Simulation summary

According to r2SCANh, a tin-on-gallium substitution in tetragonal copper gallium bromide CuGaBr4 in I-4 (12.5% Sn) has a calculated widest gap in the density of states around E_F of 1.597 eV, a calculated HOMO-LUMO gap of 0.930 eV, a M_tot per cell of 1 μB and a largest local spin magnetic moment μ_spin of 0.188 μB.